First-principles data

HSE06 gives near-interface O interstitial in the m-HfO<sub>2</sub>(001)/a-SiO<sub>2</sub> stack (2.2 Å into the monoclinic HfO2 from interface 1, bonded to 2 Hf + 1 O at charge +2, bonded to 2 Hf + 1 Si at charge -2) (remark: one site in one model; the defect moves or rebonds away from this site) a net spin moment (charge state 0) of 0.00 μB, a length of the O atom's shortest bond, to Si (charge state 0) of 1.898 Å and an intrinsic atomic orbital (IAO) charge of the O atom (charge state 0) of -0.78 e.